Computed values

bare β-Si3N4(0001), C atom (bonded to 2 H, N and C; C-N 1.46 Å, C-C 1.53 Å; one of 3 alike) of intact adsorbed Zr(NEtMe)4, coverage 0.67 per nm² by r2SCAN+rVV10 (remark: the surface is metastable, as it has a lower form; partly dissociated, with a bond stretched by over 18%) => C-H bond length (min) 1.08 Å, longest C–H bond 1.11 Å, height above the topmost non-hydrogen atom of the adsorbate-free surface 4.3 Å
hydroxylated alpha-phase Al2O3 (0001) with 15.3 × 10¹⁴ bridging OH groups per cm², C atom (bonded to 3 H and N; one of 6 alike) of intact adsorbed Ta(NtBu)(NMe2)3, surface coverage 0.73 nm⁻² by r2SCAN+rVV10 => C-H bond length (min) 1.09 Å, longest C–H bond 1.10 Å, C–N bond length 1.46 Å, height above the topmost non-hydrogen atom of the adsorbate-free surface 2.8 Å